{"formula": "Cd₂InGa₃O₈", "sg": "R3̄m, #166", "xc": "DFT (PBEsol)", "lattice constant a [Å]": 6.133, "lattice constant c [Å]": 15.55}
{"formula": "beta-gallium mononitride", "measured": "a = 4.53 Å (zincblende)", "xc": "DFT (r2SCAN)", "lattice constant a [Å]": 4.498}
{"formula": "In₄Se₃S", "sg": "P3m1, #156", "case": "In-site Si (site 3 of 4), 1 in 16", "xc": "PBE+D3(BJ)", "lattice constant a [Å]": 4.009, "lattice constant c [Å]": 16.26, "mean distance from the doped site to its 4 nearest neighbours [Å]": 2.308, "change in volume per atom [%]": -0.803}
{"formula": "MgIn2Se4", "sg": "R-3m", "case": "Fe substituting for Mg, 1 in 4", "xc": "rev-vdW-DF2", "lattice constant a [Å]": 4.077, "lattice constant c [Å]": 39.91, "mean distance from the doped site to its 6 nearest neighbours [Å]": 2.619, "change in volume per atom [%]": -0.926}